DFT results

[r2SCAN] MgAg₂TeSe₄ (#74), V_Mg⁰, supercell of 32 atoms: density of states within about 0.4 eV of the Fermi level = 0.307 states/eV per atom
[HSE06] Rh₃Ge₂ (#164), Sn_Ge, 1/12 substitution (remark: doubtful): density of states within about 0.4 eV of the Fermi level = 0.246 states/eV per atom
[LDA] VWCr₂ (#225), Vac_Cr⁰, supercell of 32 atoms: density of states within about 0.4 eV of the Fermi level = 0.743 states/eV per atom
[r2SCAN] CrIrPt₂ (#123), Ir_Cr⁰, supercell of 32 atoms: density of states within about 0.4 eV of the Fermi level = 1.035 states/eV per atom, spin polarisation near the Fermi level = 34.78 %, net spin moment of the cell = 18.5 μB, largest spin moment on one atom = 3.060 μB